Calculated properties

Compound & Case & Theory & Remark & Result \\
\hline
silver impurity at the CSL Σ3 (111)[1$\bar{1}$0] symmetric tilt boundary in face-centred cubic copper & one solute atom per 0.66 nm² & r²SCAN & only its sign was checked against measurements & Rice-Wang ΔW$_{sep}$ per solute, most favorable free-surface site on either side of the fracture (< 0 embrittling) -0.58 eV; W$_{sep}$(segregated) − W$_{sep}$(clean), solute at the lowest-energy site on either fracture surface -0.14 J m-2 \\
Ag at the (10$\bar{1}$2)[1$\bar{2}$10] symmetric tilt grain boundary of hcp Ru & one solute atom per 0.69 nm² & r²SCAN & only its sign was checked against measurements & Rice-Wang change in cleavage work per impurity atom (negative when embrittling), impurity left in place on cleavage -0.41 eV; solute-induced change in work of separation, without solute migration to a more stable surface site -0.10 J m-2 \\
Sb substituting for Si at the coincidence interface of Si-terminated CoSi2(111) with N-terminated WC-type TaN(0001) & one solute atom per 0.86 nm², matched at 7:12 surface cells, rotated by 10.9°, TaN strained by -2.2% and -2.2% & r²SCAN & this method missed its lab check; an idealized interface, with no sites tried inside the TaN; a lower structure may exist; the clean interface may be only metastable; the conductor would break within itself first; the fracture surfaces are metastable & Rice-Wang strengthening energy per solute atom (positive = strengthening, negative = embrittling), solute remaining on the CoSi$_{2}$ surface -1.65 eV; solute-induced change in the work of separation per unit area, with the solute left on the CoSi$_{2}$ fracture surface -0.31 J m-2 \\
Si at the Σ5 (310)[001] symmetric tilt grain boundary in fcc Ir & one solute atom per 0.94 nm² & PBEsol & only its sign in r2SCAN was checked against measurements & Rice-Wang ΔW$_{sep}$ per solute, most favorable free-surface site on either side of the fracture (< 0 embrittling) -1.23 eV \\
Mn replacing Si at the (011) twin boundary in NiSi with the MnP structure & one solute atom per 0.66 nm² & RPBE & not checked against measurements & Rice-Wang ΔW$_{sep}$ per solute, most favorable free-surface site on either side of the fracture (< 0 embrittling) -0.43 eV \\
Al at the Mo Σ3 (111) symmetric tilt GB with [1$\bar{1}$0] tilt axis (bcc) & one solute atom per 0.69 nm² & PBEsol & only its sign in r2SCAN was checked against measurements & Rice-Wang change in cleavage work per impurity atom (negative when embrittling), impurity left in place on cleavage -0.61 eV \\
interfacial Pd in the Cu(111)/Si$_{3}$N$_{4}$(0001) coincidence interface (beta polymorph of Si$_{3}$N$_{4}$) & one solute atom per 0.50 nm², matched at 9:1 surface cells, rotated by 0°, Si3N4 strained by -0.3% and -0.3% & RPBE & the same calculation in r2SCAN missed its lab check; an idealized interface, with no sites tried inside the Si3N4; the conductor would break within itself first; the fracture surfaces are metastable & effect of solute on work of separation, per solute atom, Rice-Wang (positive = cohesion-enhancing, negative = embrittling), Cu-side fracture surface carrying the solute 0.06 eV \\
Co at the Σ7 symmetric tilt grain boundary of bcc W with boundary plane (321) and tilt axis [$\bar{1}$11] & one solute atom per 0.94 nm² & PBEsol & only its sign in r2SCAN was checked against measurements & Rice-Wang ΔW$_{sep}$ per solute, most favorable free-surface site on either side of the fracture (< 0 embrittling) 0.02 eV \\
N at the coincidence interface of Rh(111) with N-terminated WC-type TaN(0001) & one solute atom per 1.00 nm², matched at 16:13 surface cells, rotated by 13.9°, TaN strained by 1.5% and 1.5% & r²SCAN & this method missed its lab check; an idealized interface, with no sites tried inside the TaN; the host has moments that may be an artifact; the fracture surfaces are metastable & effect of solute on work of separation, per solute atom, Rice-Wang (positive = cohesion-enhancing, negative = embrittling), Rh-side fracture surface carrying the solute -1.96 eV; change in the Griffith work of interfacial separation due to the solute (solute on the Rh fracture surface) -0.31 J m-2 \\
F at the Σ5 (210)[001] symmetric tilt grain boundary in fcc Rh & one solute atom per 0.81 nm² & r²SCAN & only its sign was checked against measurements; the host has moments that may be an artifact & Rice-Wang ΔW$_{sep}$ per solute, most favorable free-surface site on either side of the fracture (< 0 embrittling) -2.80 eV; W$_{sep}$(segregated) − W$_{sep}$(clean), solute at the lowest-energy site on either fracture surface -0.56 J m-2 \\
Ti at the coincidence interface of Ru(0001) with Ta-terminated WC-type TaN(0001) & one solute atom per 1.01 nm², matched at 16:13 surface cells, rotated by 13.9°, TaN strained by 2.2% and 2.2% & r²SCAN & this method missed its lab check; an idealized interface, with no sites tried inside the TaN; the host has moments that may be an artifact; the conductor would break within itself first & Rice-Wang strengthening energy per solute atom (positive = strengthening, negative = embrittling), solute remaining on the TaN surface 0.81 eV; solute-induced change in the work of separation per unit area, with the solute left on the TaN fracture surface 0.13 J m-2 \\
sulfur atom in place of aluminum at the Σ5 [001](210) symmetric tilt grain boundary in L12 Al$_{3}$Sc & one solute atom per 1.12 nm² & r²SCAN & not checked against measurements & Rice-Wang ΔW$_{sep}$ per solute, most favorable free-surface site on either side of the fracture (< 0 embrittling) -1.55 eV; W$_{sep}$(segregated) − W$_{sep}$(clean), solute at the lowest-energy site on either fracture surface -0.22 J m-2; E(solute at its most stable site on either fracture surface) − E(solute substituted in bulk Al$_{3}$Sc) -2.94 eV \\
interfacial B in the Ir(111)/Si$_{3}$N$_{4}$(0001) coincidence interface (beta polymorph of Si$_{3}$N$_{4}$) & one solute atom per 1.60 nm², matched at 25:3 surface cells, rotated by 30°, Si3N4 strained by 3.2% and 3.2% & PBEsol & the same calculation in r2SCAN missed its lab check; an idealized interface, with no sites tried inside the Si3N4; the fracture surfaces are metastable; includes a transfer of charge that parted faces wouldn't have & Rice-Wang strengthening energy per solute atom (positive = strengthening, negative = embrittling), solute remaining on the Si$_{3}$N$_{4}$ surface 1.63 eV \\
Th at the coincidence interface of Ir(111) with bcc Ta(110) & one solute atom per 0.77 nm², matched at 6:5 surface cells, rotated by 19.5°, Ta strained by 0.8% and -1.3% & RPBE & the same calculation in r2SCAN missed its lab check; an idealized interface, with no sites tried inside the Ta; the conductor would break within itself first & effect of solute on work of separation, per solute atom, Rice-Wang (positive = cohesion-enhancing, negative = embrittling), Ir-side fracture surface carrying the solute -3.20 eV \\
interstitial hydrogen at the Σ = 9 (221)[1$\bar{1}$0] symmetrical tilt grain boundary in RuAl with the CsCl structure & one solute atom per 0.80 nm² & PBEsol & not checked against measurements & Rice-Wang ΔW$_{sep}$ per solute, most favorable free-surface site on either side of the fracture (< 0 embrittling) -0.63 eV \\
sulfur substituted for aluminum at the coincidence-site-lattice (CSL) interface of Al$_{3}$Sc(111) and Ti(0001) & one solute atom per 0.87 nm², matched at 1:4 surface cells, rotated by 0°, Ti strained by -1.6% and -1.6% & PBEsol & the same calculation in r2SCAN missed its lab check; an idealized interface, with no sites tried inside the Ti; the conductor would break within itself first & Rice-Wang strengthening energy per solute atom (positive = strengthening, negative = embrittling), solute remaining on the Al$_{3}$Sc surface -0.34 eV \\